1. alpha-GaN, gallium-site niobium, defect charge +1, spin moment 1 μB, 1×10²⁰ defects per cm³, phonon-electron scattering not included: HSE06 (partly with r²SCAN force constants) + T-matrix and Boltzmann transport (remark: the same calculation in r2SCAN missed its lab check on dopants that give free carriers; the defect's scattering is probably a little low; leaves out scattering by the defect's spin or reorientation; from a small supercell, whose images affect the defect strongly) defect contribution to the mean phonon scattering rate at 1 THz 0.37 ns⁻¹, defect contribution to the mean phonon scattering rate at 1.5 THz 3.1 ns⁻¹, defect contribution to the mean phonon scattering rate at 2 THz 43 ns⁻¹, defect contribution to the mean phonon scattering rate at 3 THz 100 ns⁻¹, defect contribution to the mean phonon scattering rate at 4 THz 47 ns⁻¹, defect contribution to the mean phonon scattering rate at 6 THz 35 ns⁻¹
2. vitreous Nb₂O₅, reaction Nb-O + HCl → Nb-Cl + H-O of one molecule with one Nb-O bond, for one representative 1.94 Å Nb–O bond, attacked Nb coordinated by 7 O, leaving O by 2 Nb, Nb–O–Nb angle 166°: PBE0-D3(BJ) on r²SCAN+rVV10 geometries (remark: the same calculation in r2SCAN+rVV10 missed its lab check on reaction energies; a learned potential made the glass; other bonds change too; the search is unsure in glasses with a metal; the molecule falls apart with no barrier; the attacked bond doesn't fully break) ΔEr with respect to the isolated gas molecule and the empty glass host (exothermic if < 0) 0.07 eV
3. SiH(SiH₃)F-H + H₂O₂ reaction (aqueous Si-H oxidation, cluster model of Si), microsolvated by 3 additional H2O, c(etchant) = 1 mol/L, oxidation in multiple steps: DLPNO-CCSD(T)/CBS//B3LYP-D4 plus ωB97M-V/SMD solvation (remark: this method missed its lab check; the change with temperature is unreliable) log₁₀(k_TST/s⁻¹) per bond (80 °C, [etchant] = 1 M) -5.1
4. monoclinic ZrO₂ (P2₁/c, No. 14), zirconium-site chromium, charge -2, spin 2, about C1 symmetry, nucleus: O with 2 Zr at 1.96 to 1.97 Å, 2.66 Å from the atom with the most spin: DFT-HSE06 oxygen-17 hyperfine interaction tensor eigenvalue closest to zero -3.57 MHz, intermediate-magnitude principal value of the ¹⁷O hyperfine tensor -3.61 MHz, ¹⁷O principal hyperfine coupling constant (largest in magnitude) -6.25 MHz, core correction A1c to the ¹⁷O Fermi-contact hyperfine coupling 0.35 MHz
5. amorphous oxide with a metal composition of In:Ga:Zn = 1:4:1, In atom (bonded to 5 O at 2.05 to 2.44 Å), non-defective cell, melt-quench realization 7: HSE06 on r²SCAN geometries (remark: such values missed their lab check, which had only other elements; a learned potential made the glass) ¹¹⁵In nuclear quadrupole coupling constant (C_Q) -307 MHz
6. Si(111), with one F on each top Si atom, recoil ejection of Si from the surface, kick along the outward normal to the Si atom, which has 4 Si-Si bonds to the surface and lies 2.36 Å below the highest atom, 1.15 nm² cell at 0 K, one trajectory after a recoil of 13.01 eV: r²SCAN molecular dynamics pull-back force on Si at 54.51 fs 2.06 eV/Å, pull-back force on Si at 66.34 fs 1.75 eV/Å, pull-back force on Si at 84.5 fs 1.37 eV/Å, pull-back force on Si at 110.65 fs 0.63 eV/Å
7. a-InZnO (In:Zn = 1:1), O atom (bonded to 2 In and 2 Zn; 3.54 Å from the defect) at an O vacancy with one H 2.0 Å away (charge -1; as H on metal; the missing O was bonded to 1 In and 3 Zn; the metals nearest to the vacant site are In at 1.6 Å, Zn at 1.9 Å, Zn at 2.1 Å, Zn at 2.6 Å and Zn at 3.3 Å): LAK on r²SCAN geometries (remark: such values missed their lab check; a learned potential made the glass; it may ionize in a larger cell; metals trap two of the electrons, and in HSE06 such forms are almost never as stable as charge +1; the sign means little, as η is near 1) ¹⁷O quadrupole coupling C_Q (eQV_zz/h) 1.63 MHz
8. wurtzite ZnO (P6₃mc, No. 186), oxygen vacancy complexed with zinc-site copper, net spin moment: 1 μB for charge +2, 0 μB for charge +1: DFT-HSE06 (remark: such energies were too low in their lab check) vertical transition energy for radiative electron capture, initial charge state +2 0.12 eV, vertical defect-to-conduction-band transition energy, initial charge +1 1.80 eV, photon energy of vertical emission on hole capture at charge +1, if radiative 0.74 eV, vertical excitation energy from the VBM to the defect level, initial charge state +2 2.43 eV
9. tetragonal polymorph of Hf₀.₅Zr₀.₅O₂ (P42/nmc) with titanium replacing 12.5% of the host cations, 0% biaxial strain relative to the polar phase's (111) plane, lowest-energy orientation for this phase, one Hf₁₄Zr₁₄Ti₄O₆₄ SQS cell: DFT-PBEsol (remark: the same calculation in r2SCAN+rVV10 missed its lab check; the tetragonal cell is distorted, and is tetragonal only on average) energy relative to the polar orthorhombic Pca2_1 film 25.0 meV per formula unit
10. O vacancy near the interface of amorphous SiO₂ on monolayer MoS₂, distance to interface 1 = 7.5 Å, in a-SiO₂, Si coordination number 2: TASK (remark: one site in one model; includes a wider rearrangement of the stack; not converged with the cell's size; the same calculation in HSE06 missed its lab check) effective correlation energy U (negative for negative-U behavior), charge state +1 -2.44 eV
11. the aqueous cleavage of the Ge-O bond of GeH(SiH3)2-OH (a cluster model of SiGe) by HF with H3O⁺, 3 further explicit waters, etchant at 1 mol/L, its parts already together, associative path: ωB97M-V/C-PCM//B3LYP-D4 (remark: this method missed its lab check; no saddle was found, so a constrained structure stands in for it) Gibbs free energy of TS2 (Ge–O bond cleavage) relative to the separated reactants at 25 °C 16.7 kJ mol⁻¹
12. zincblende GaAs (F-43m, No. 216), arsenic-site tellurium complexed with arsenic-site oxygen, charge +1, spin 1/2, about C1 symmetry, nucleus: As with 4 Ga at 2.44 to 2.46 Å, 2.46 Å from the atom with the most spin: PBEsol on HSE06 geometries (remark: this charge is never the stable one) ⁷⁵As NQCC 23.3 MHz, ∫(ρ↑ − ρ↓) dV over the atom's Voronoi cell 0.043 electrons
13. an extra O atom in amorphous ZrB2, in one cell, at the most stable site, with nearby atoms Zr 2.07, Zr 2.08, Zr 2.08, Zr 2.10 Å away: DFT-r2SCAN (remark: a learned potential made the glass) O vibrational frequency (frozen host, lowest of three modes) 431 cm-1, median of the three oxygen vibration frequencies in the frozen-host approximation 510 cm-1, ν_max of the three O modes (host fixed) 600 cm-1
14. α-cristobalite SiO₂(101) surface with 4.9 single silanol groups per nm², band of the O-H stretch of OH bonded to Si (one mode per cell) at the reacting site after the step O-HfCl3* + HCOOH → O-HfCl2(O2CH)* + HCl (earlier: HfCl4 binds at O-H and loses Cl as HCl), 1.6 nm² surface cell: rev-vdW-DF2 (remark: not checked against measurements; the product may have lower forms) IR intensity per cell with the field normal to the surface 4.2 km/mol
15. bare α-Al2O3(0001), reaction Zr(NEtMe)4 → Zr(NEtMe)3* + NEtMe* (dissociative adsorption), cell area 1.37 nm²: r²SCAN+rVV10 (remark: this method missed its lab check on barriers) energy barrier relative to the adsorbed reactants 0.72 eV, ETS relative to the separated reactants -5.83 eV, activation barrier for the reverse reaction 0.05 eV
16. W on Si's site near the interface of pseudomorphic Si0.75Ge0.25 on Si(001), d = 2.0 Å into Si from interface 1, 4 bonded Si neighbours: DFT-r2SCAN (remark: one site in one model; shallow levels aren't counted) stable charge state q at EF = EV (Si₀.₇₅Ge₀.₂₅) 0.00 e, lowest-energy charge state with the Fermi level at the Si₀.₇₅Ge₀.₂₅ CBM -1 e
17. amorphous Ga-Zn oxide (Ga:Zn = 1:2), O atom (neighbours Ga at 1.84 Å (which has 4 O), Zn at 1.88 Å (4 O), Zn at 1.90 Å (4 O)), defect-free, quenched sample 5, 1 eV broadening, energy scale calibrated to ZnO's measured peak: r²SCAN with half a core hole (remark: not checked against measurements; a learned potential made the glass) σ_peak (O K-edge absorption, 1st of 4 peaks) 1.11 Mb, O K-edge XAS peak cross-section (peak 2 of 4) 1.34 Mb, peak absorption cross section σ_peak at the oxygen K edge (3rd peak out of 4) 0.67 Mb, σ_abs at the 4th of 4 O K-edge maxima 0.51 Mb
18. H_fcc/Ru(0001) at θ_H = 1, surface Ru atom (bonded to 3 H and 9 Ru, and to C of the adsorbate; 0.4 Å above the adsorbate-free surface's top heavy atom) beside intact adsorbed CF2, 0.99 nm⁻² coverage: r²SCAN ΔSCF on r²SCAN+rVV10 geometries (remark: its lab check passed, but had no case like this; at best metastable, as a reacted form is lower; a bond of the surface opens) Ru 3d5/2 core-level binding energy relative to EF (calibrated against one experimental peak) 280.10 eV, Ru 3d5/2 relative binding energy (substrate line set to zero) 0.11 eV, ΔBE_initial(Ru 3d5/2) vs. substrate peak -0.14 eV, final-state contribution to the Ru 3d5/2 core-level shift relative to the substrate peak 0.25 eV
19. ZnTe (F-43m) with a substitutional gallium concentration of 1.1×10²¹ cm⁻³ (6.25% of the zinc sublattice), periodically arranged neutral impurities, cell dimensions from r2SCAN+rVV10 for the undoped crystal, no spin-orbit interaction: HSE06 on r²SCAN geometries (remark: not checked against measurements; its carriers are neither clearly free nor bound) computed centroid of the majority-spin Ga s-derived in-gap level, measured from the valence band maximum 1.75 eV, computed majority-spin Ga s in-gap band minimum relative to the VBM 1.59 eV, computed majority-spin Ga s gap-level top, E − E_VBM 1.80 eV, majority-spin in-gap Ga s level occupation 100 %, localisation on Ga of the majority-spin Ga s defect level in the gap 31 %
20. reaction Ni(tmeda)Cl2* → Ni(tmeda)Cl* + Cl* on Ni/Si-terminated NiSi(111) precovered with 2.6 N(CH3)2 per nm², 1.54 nm² cell, tmeda: tetramethylethylenediamine: harmonic transition-state theory on rev-vdW-DF2 (remark: this method missed its lab check on clean surfaces' barriers; the barrier may be too high, as the path starts above the reactants' lowest state; any barrier to entering the layer is left out; may be too fast, as any rise to the separated fragments isn't counted) log10 of the reactive uptake coefficient at 300 °C, excluding site blocking by the layer -2.8
21. aqueous reaction SiF₃(Si(GeH₃)₂(SiH₃)) + H₂O₂ → SiF₃(OSi(GeH₃)₂(SiH₃)) + H₂O, non-ionized species at 1 mol·L⁻¹ in pure water, solvent not modeled explicitly: DLPNO-CCSD(T)/CBS//B3LYP-D4 plus ωB97M-V/SMD solvation (remark: checked against only a few measurements) ΔG at 25 °C -513.4 kJ mol⁻¹
22. Si diffusion along the coincidence interface of Rh(111) with Si-terminated 3C-SiC(111), surface cell ratio 4:3, misorientation 30°, ε1 = 0.7% and ε2 = 0.7% in SiC: RPBE (remark: the same calculation in r2SCAN missed its lab check; an idealized interface) energy of substitutional Si relative to the lowest-energy Si configuration there 0.00 eV, substitutional silicon–rhodium vacancy pair energy relative to the most stable silicon state there 1.29 eV, relative energy of the Si interstitial or interstitialcy, referenced to the most stable Si state there 1.75 eV
23. 4H-SiC, silicon-site scandium complexed with silicon-site scandium, 4H polytype, charge -1, spin 1/2, on the quasi-cubic site of Si and the quasi-cubic site of Si, about C1 symmetry, nucleus: Sc with 4 C at 2.09 to 2.14 Å, part of the defect, 2.09 Å from the atom with the most spin: r²SCAN on HSE06 geometries ∫(ρ↑ − ρ↓) dV over the atom's Voronoi cell 0.085 electrons
24. Ru_i in amorphous TiSi₂O₆, electron chemical potential at midgap: DD-PBE0 on r²SCAN geometries (remark: not checked against measurements; a learned potential made the glass; a higher charge may be more stable) q of the most stable charge state 2 e